Computed values

At the MACE-MPA-0 (machine-learned potential) level, CsKSbH (space group P3m1) shows a B0 of 13 GPa.
According to PBEsol, Sc2InN3 (space group P21/m) has a B0 of 201 GPa.
At the PBEsol level, Ta4SiC2Sb (space group P-6m2) shows a B0 of 217 GPa.
At the PBEsol level, KNbTe2 (space group P63/mmc) shows a B0 of 48 GPa.
At the PBEsol level, Ca3Si5 (space group P-62m) shows a B0 of 50 GPa.
According to PBEsol, α-rhombohedral B (under 5 GPa) has a B0 of 237 GPa. When B (phase not stated) at ambient pressure is measured, the bulk modulus is 178 GPa (isothermal).
At the PET-OMat-S (machine-learned potential) level, Hg3TeS2 (space group C2) shows a B0 of 7 GPa.
According to PET-OMat-S (machine-learned potential), Zr3PtNi2Zn3 (space group P-62m) has a B0 of 134 GPa.
According to MACE-MPA-0 (machine-learned potential), SrLa2HfO6 (space group R3) has a B0 of 107 GPa.
According to r²SCAN, CaMnCoP2 (space group I-4m2) has a B0 of 91 GPa.
According to Stillinger-Weber (force field), ordered Cd0.75Hg0.25S0.75Te0.25 (space group R3m) has a B0 of 57 GPa.
At the PET-OMat-S (machine-learned potential) level, Ag2CuSbSe4 (space group I-42m) shows a B0 of 51 GPa.
According to PBEsol, TaNb2Mn3Co3Ga3 (space group Imm2) has a B0 of 229 GPa.
At the PBEsol level, Zr2BTe (space group P63/mmc) shows a B0 of 128 GPa.
At the PBEsol level, Au2PdSn (space group I-4m2) shows a B0 of 145 GPa.
At the PET-OMAD-S (machine-learned potential) level, TaNbVN3 (space group Cm) shows a B0 of 307 GPa.